r²SCAN predicts that RuAg2CO2F6 (P-1) has a ρ_calc of 4.01 g/cm^3, a decomposition energy (negative if stable) of 28 meV atom⁻¹ and an energy of cohesion of 4.09 eV/atom.

r²SCAN gives Al2O3 (I4/m) a ρ_calc of 2.69 g/cm^3, a decomposition energy (negative if stable) of 176 meV atom⁻¹ and an energy of cohesion of 6.27 eV/atom. As measured, Al2O3 (phase not stated) has a density of 3.96 g/cm³ and a cohesive energy of 3076 kJ/mol (298.15 K, enthalpy of atomisation at 298 K).

r2SCAN+rVV10 gives VScAsSe2 (C2/m) a ρ_calc of 5.14 g/cm^3, a decomposition energy (negative if stable) of 158 meV atom⁻¹, an energy of cohesion of 4.71 eV/atom and a total density of states (TDOS) at EF of 0.06 per eV per atom.

r²SCAN gives YTi3N5 (Cm) a ρ_calc of 4.79 g/cm^3 and an energy of cohesion of 6.32 eV/atom.

r²SCAN gives FePd6AlB (P4) a ρ_calc of 9.66 g/cm^3, a decomposition energy (negative if stable) of 47 meV atom⁻¹, an energy of cohesion of 4.72 eV/atom and a total density of states (TDOS) at EF of 0.35 per eV per atom.

r²SCAN predicts that CaMgGe2 (C2/m) has a ρ_calc of 3.54 g/cm^3, a decomposition energy (negative if stable) of 156 meV atom⁻¹, an energy of cohesion of 3.27 eV/atom and a total density of states (TDOS) at EF of 0.15 per eV per atom.

r²SCAN predicts that Sn4Au3Na (P6_3mc) has a ρ_calc of 9.42 g/cm^3, a decomposition energy (negative if stable) of 22 meV atom⁻¹, an energy of cohesion of 3.24 eV/atom and a total density of states (TDOS) at EF of 0.28 per eV per atom.

r²SCAN predicts that ScAg2YO4 (Pnnm) has a ρ_calc of 5.69 g/cm^3, a decomposition energy (negative if stable) of 21 meV atom⁻¹ and an energy of cohesion of 5.62 eV/atom.